Calculated properties

Calculations on CaLaYAg intermetallic [P4mm, tetragonal] with DFT-PBEsol yield an E_form of -0.12 eV atom⁻¹.
With RPA@r²SCAN, we obtain for the hafnium niobium tungsten nitride HfNbW2N4 [P3m1, trigonal] an E_form of -0.66 eV atom⁻¹.
Calculations on AgCuIn2Bi2 intermetallic [F222, orthorhombic] with DFT-PBEsol yield an E_form of 0.06 eV atom⁻¹.
With DFT (r2SCAN), we obtain for the magnesium cadmium cobalt oxide MgCd2CoO4 [R3m, rhombohedral] (remark: not the ground state) an E_form of -1.51 eV atom⁻¹.